DFT results

K$_6$HgS$_4$ (P6$_3$mc), P$_{\mathrm{S}}$ defect
functional: the study of a defect (r²SCAN+rVV10, against HSE06's band edges)
defect formation energy (DFE) with E$_F$ at the center of the band gap, under defect-favoring growth conditions: 1.65 eV

Ga2SnO4 (Ama2), interstitial H
functional: the study of a defect (r²SCAN, against HSE06's band edges)
defect formation energy (DFE) with E$_F$ at the center of the band gap, under defect-favoring growth conditions: 1.11 eV

Al$_2$SnO$_5$ (Cmcm), Co$_{\mathrm{Sn}}$ defect
functional: the study of a defect (r²SCAN, against HSE06's band edges)
defect formation energy (DFE) with E$_F$ at the center of the band gap, under defect-favoring growth conditions: 0.89 eV

vanadium pentoxide (Pnma), Ru$_{\mathrm{V}}$ defect
functional: the study of a defect (r²SCAN+rVV10, against HSE06's band edges)
defect formation energy (DFE) with E$_F$ at the center of the band gap, under defect-favoring growth conditions: 0.98 eV